Computed values

| crystal | space group | theory | mean distance from C to its 4 nearest neighbours [Å] |
|---|---|---|---|
| triclinic C7Si5 | P1 | r2SCAN | 1.818 |
| triclinic CGe5Si6 | P1 | PBEsol | 1.999 |
| orthorhombic C3Ge2Si4Sn | Imm2 | PBE | 2.041 |